DFT results

1. near-interface O vacancy in Al<sub>2</sub>O<sub>3</sub>/Ge(001), Al<sub>2</sub>O<sub>3</sub>/Ge(001) interface 1 (upper Ge face), 3.5 Å into the a-Al<sub>2</sub>O<sub>3</sub>, site coordinated by 3 Al: HISS (remark: one site in one model; a metastable level in HSE06; the same calculation in HSE06 missed its lab check) E<sub>t</sub> − E<sub>v</sub> (+1/0), Ge 0.91 eV
2. Ge dangling bond back-bonded to three O atoms near the GeO<sub>2</sub>/Ge(001) interface, 3.6 Å from interface 2 on the amorphous GeO<sub>2</sub> side: HISS (remark: one site in one model; the same calculation in HSE06 missed its lab check) E<sub>t</sub> − E<sub>v</sub> (0/-1), Ge 0.89 eV